| crystal | symmetry | method | remark | result |
|---|---|---|---|---|
| La2Ti5O13 | C2 | HSE06 | - | theoretical least direct gap 3.44 eV; theoretical band gap with spin-orbit coupling 3.44 eV |
| Ag1 H2 In1 P2 Sr2 | No. 115 | HSE06 | with a line 90% as strong at 765 cm⁻¹ | frequency of the strongest infrared line in HSE06 853 cm⁻¹ |
| GeSeS | I212121 | HSE06 | - | theoretical least direct gap 3.00 eV |
| Bi1 Cl6 Cs1 In1 | No. 216 | r2SCAN | - | energy of formation -1.40 eV/atom |
| K1 O8 Sb1 W2 | No. 1 | r2SCAN | - | net moment 0.00 μB/atom |
| K3 O12 Tc4 | No. 123 | r2SCAN+rVV10 | - | density 5.16 g/cm³; energy above competing phases 58 meV/atom; cohesive energy 5.13 eV/atom; states at Fermi level 0.34 per eV per atom |
| ScOBr (scandium oxybromide) | No. 87 | r2SCAN+rVV10 | - | theoretical band gap 3.74 eV |
| O8 Sn1 V3 | No. 1 | r2SCAN+U | - | bulk modulus 207 GPa |